Computed values

1. Au₂RhHf in Cmcm, no. 63: r²SCAN V_zz(Hf) -11.1 ×10²¹ V/m², hafnium electric field gradient (EFG) asymmetry parameter 0.24, Hf NQCC (absolute value) 902 MHz, highest-frequency Hf NQR line 192 MHz, V_zz(Rh) 7.09 ×10²¹ V/m², rhodium electric field gradient (EFG) asymmetry parameter 0.54